Simulation summary

1. Si(OEt)4 adsorbed on bare MgO(100), coverage 0.71 per nm², intact: r2SCAN+rVV10 shortest bond from adsorbate O to surface Mg 2.15 Å, shortest bond from adsorbate Si to surface O 1.67 Å, largest change in Si-O bond length on adsorption 0.119 Å
2. dissociative electron attachment to gas-phase Ni(CO)2(PF3) producing Ni(CO)(PF3)⁻ and CO: ωB97M-V//ωB97X-D3(BJ) (remark: not checked against measurements; the double hybrid and the other functionals disagree) thermochemical threshold energy at 0 K 0.78 eV